Calculated properties

Compound, Case, Functional, Remark, Adsorption energy (negative if bound) [eV]
RuCpEt(CO)2 adsorbed on amorphous SiO2 with 4.1 OH per nm², "non-dissociative adsorption, θ = 0.69 nm⁻²", HSE06-D3//r2SCAN+rVV10, "the same calculation in r2SCAN+rVV10 missed its lab check; one small patch, and a learned potential made the glass; the surface is metastable, as it has a lower form", -1.06